First-principles data

| crystal | symmetry | case | theory | remark | result |
|---|---|---|---|---|---|
| orthorhombic Sc3TiN4 | Cmmm | neutral Sc monovacancy (site 2 of 2), pure-element reservoirs, 32-atom supercell | r2SCAN meta-GGA | - | defect formation energy 5.82 eV |
| rhombohedral Rb2K2CdP2 | R-3m | Sr incorporated on the Rb sublattice, site fraction 1/8 | TM | doubtful: the moment doesn't fit the electron count, so bands are partly filled on this k-mesh | theoretical widest gap near the Fermi level 0.505 eV; theoretical gap between filled and empty levels 0.000 eV |
| tetragonal Pd3Sn | I4/mmm | neutral Sn monovacancy, 32-atom simulation cell, Pd-rich chemical potentials | PET-OMAD-S (machine-learned potential) | - | defect formation energy 1.21 eV |
| tetragonal BaAu2 | I4_1/amd | - | HSE12 | - | density of states within about 0.2 eV of the Fermi level 0.304 states/eV per atom |
| (110) monoclinic SrFeO2Cl surface | C2/m | 10.8 Å thick | HSE06 hybrid DFT | not the ground state | electron affinity 2.89 eV |
| IrRh4 | R-3m | (10-11) surface, 9.3 Å film | r2SCAN meta-GGA | - | theoretical band gap 0.00 eV |
| (10-10) hexagonal ZrAu2Al surface | P6_3/mmc | 3.8 Å thick | DFT (PBEsol) | - | density of states within about 0.2 eV of the Fermi level 1.202 states/eV per atom |
| monoclinic Zn3SiGe2P6 | C2 | - | HSE06 hybrid DFT | - | mean electron mass 0.20 m_e |
| orthorhombic Ti4Cu3Ag3 | Amm2 | - | PET-OMat-S (machine-learned potential) | not the ground state; doubtful: the cell and its end members may not have kept one structure | energy of mixing from Ti2Cu3 and Ti2Ag3 in the I4/mmm structure 48.45 meV/atom |
| K2Li3AgV2O8 | P-4 | - | MACE-MPA-0+D3(BJ) (machine-learned potential) | - | volume 13.2 Å³/atom |
| Sc3MoN4 | P2/c | neutral Sc vacancy (site 2 of 3), 32-atom cell, from the pure elements | HSE06 hybrid DFT | doubtful: it includes the strain energy of another functional's geometry | defect formation energy 5.50 eV |
| orthorhombic KNaPtTe2 | Cmc2_1 | - | DFT (PBEsol) | - | theoretical widest gap near the Fermi level 0.893 eV; theoretical gap between filled and empty levels 0.893 eV |
| IrNi2Sb6 | P-31m | (11-20) surface, 9.9 Å film | HSE06 hybrid DFT | - | theoretical band gap 0.00 eV |
| rhombohedral Hf6Zn7 | R-3m | - | SevenNet-0 (machine-learned potential) | - | shear modulus (Hill average) 25.88 GPa; Young's modulus (Hill average) 71.35 GPa; elastic constant C11 146.4 GPa; elastic constant C12 95.18 GPa; elastic constant C13 73.10 GPa; elastic constant C33 118.9 GPa |
| rhombohedral Nb6Zn7 | R-3m | - | r2SCAN meta-GGA | - | lattice constant a 5.048 Å; lattice constant c 27.28 Å |
| (110) monoclinic Ba8ZnGa2 surface | C2/m | 5.5 Å thick | r2SCAN meta-GGA | - | surface energy 0.32 J/m2 |
| monoclinic scandium orthoaluminate (ScAlO3) | P2_1/m | (010)-oriented surface, 6.5 Å thick | r2SCAN meta-GGA | - | electron affinity 1.48 eV |
| Ta4AuC2As | P-6m2 | Sb substituting for As, 1 in 4 | MACE-MPA-0 (machine-learned potential) | - | substitution energy 1.10 eV |
| tetragonal K3MnH5 | I4/mcm | neutral H monovacancy (1-fold site), pure-element reservoirs, 36-atom supercell | r2SCAN meta-GGA | not the ground state | defect formation energy 1.29 eV |
| Ca2Ir2GaAl | C2/c | (001) surface, 6.2 Å film | r2SCAN meta-GGA | - | density of states within about 0.2 eV of the Fermi level 0.480 states/eV per atom |
| rhombohedral Hf3ZrC2N2 | R3m | neutral C monovacancy (next to 6 Hf), 32-atom simulation cell | r2SCAN meta-GGA | - | density of states within about 0.4 eV of the Fermi level 0.239 states/eV per atom |
| (001) triclinic Ta3W2Mo2 surface | P-1 | 11.9 Å thick | HSE06 hybrid DFT | - | work function 4.41 eV |
| (11-20) trigonal RbHgTlCl6 surface | P312 | 3.4 Å thick | r2SCAN meta-GGA | - | electron affinity 4.33 eV |
| (10-10) trigonal Zr8NO2 surface | P-3m1 | 5.8 Å thick | r²SCAN+D3(BJ) | - | density of states within about 0.2 eV of the Fermi level 0.992 states/eV per atom |
| Ba4GeBr4 | C2/m | - | PET-MAD-S 1.6 (machine-learned potential) | - | volume 44.1 Å³/atom |
| hexagonal ordered W0.8Mo0.2C | P-6m2 | O incorporated on the C sublattice (site 1 of 3), doped with 20% oxygen | PBEsol+DMFT | - | largest lasting moment of a d shell in the paramagnet 0.051 μB; largest instantaneous moment of a d shell 1.704 μB |
| MgY2S3 | I4/mmm | (100) surface, 7.6 Å film | r²SCAN+SOC | - | work function 2.95 eV |
| monoclinic Pt2S2SeTe | Cm | - | MS-PBEl | - | density of states within about 0.4 eV of the Fermi level 0.190 states/eV per atom |
| CaMg6Cu6 | C2/m | Mn substituting for Cu (site 2 of 2), 1 in 12 | HSEsol | - | density of states within about 0.4 eV of the Fermi level 0.346 states/eV per atom; spin polarisation near the Fermi level -3.33 %; net spin moment of the cell 4.192 μB; largest spin moment on one atom 4.376 μB |
| hexagonal MgRh6Si4 | P-6m2 | neutral Rh monovacancy (5-fold site), pure-element reservoirs, 33-atom supercell | r2SCAN meta-GGA | - | defect formation energy 2.28 eV |
| (0001) rhombohedral MgCu2Zn4 surface | R-3m | 12.4 Å thick | r²SCAN+rVV10 | - | density of states within about 0.2 eV of the Fermi level 0.285 states/eV per atom |
| Ba2NiF6 | - | (0001) film, ca. 9 Å thick, in the ordered crystal's own setting | TASK | - | ionization energy 3.93 eV |